| Formula | Space group | Case | Theory | Remark | Isotropic hyperfine coupling constant of ⁶⁷Zn [MHz] | Zn-67 anisotropic HFCC A_dip (A∥ = A_iso + 2A_dip) [MHz] |
|---|---|---|---|---|---|---|
| wurtzite OZn | P6_3mc | Li(Zn)-v(Zn), charge -2, spin 1/2, about C1 symmetry, nucleus: Zn with 4 O at 1.95 to 1.97 Å, 1.97 Å from the atom with the most spin | DD-PBE0 on HSE06 geometries | the isotropic part lacks core polarization | -20.7 | -1.80 |
| GaInO4Zn | P2/m | Mg(Zn)-O(i), Ga and Zn ordered in rows, charge +1, spin 1/2, about Cs symmetry, nucleus: Zn with 4 O at 1.98 to 2.00 Å, 3.08 Å from the atom with the most spin, mean of 2 alike | PBEsol on HSE06 geometries | the isotropic part lacks core polarization | -1.10 | 0.12 |